First-principles data

compound & space group & system & theory & remark & result \\
\hline
GeS$_{2}$ (amorphous) & - & reaction S-S + HBr → S-Br + H-S of one molecule with one S-S bond, one 2.05 Å S–S bond picked for a low transition state, attacked S bonded to 1 S and 1 Ge, leaving S bonded to 1 S and 1 Ge at 101° to the bond & r2SCAN on r2SCAN+rVV10 geometries & barely checked against measurements; a learned potential made the glass; other bonds change too; probably about 0.2 eV too low, to judge by coupled cluster on molecules; the highest of 2 saddles & transition-state energy relative to the gas-phase molecule and pristine glass 0.90 eV; barrier height from the molecule's lowest-energy configuration adjacent to the bond 1.06 eV \\
atomic C adsorbed on Ir(211) precovered with 9.1 CO per nm² & - & 1.09 nm² cell & r2SCAN+rVV10//rev-vdW-DF2 & the same calculation in rev-vdW-DF2 missed its lab check on clean surfaces & formation energy relative to CH$_{4}$(g) and H$_{2}$(g) 1.77 eV; change in adsorption energy relative to the clean surface (positive = weaker binding) 0.49 eV \\
R3m InGaZnO$_{4}$ with Lu substituted for 6.25% of the In atoms (7.7×10²⁰ cm⁻³) & - & Ga/Zn layer-ordered crystal, periodic neutral dopants, pristine r2SCAN cell, no SOC & TASK on r2SCAN geometries & not checked against measurements & number of free carriers per dopant atom in the host bands 0.00 \\
cubic metallic rhodium (Rh) & Fm-3m & complex of off-centre F_Rh with one O interstitial, 108-site cell, d(F–O) = 3.93 Å, 1 host neighbor in common, CN(F–Rh) = 1, CN(O–Rh) = 4 & r²SCAN & not checked against measurements; may include binding to the vacancy beside F; the interaction reaches far, so further shells and periodic images may matter & E$_{bind}$ (> 0 attractive, < 0 repulsive) 0.404 eV \\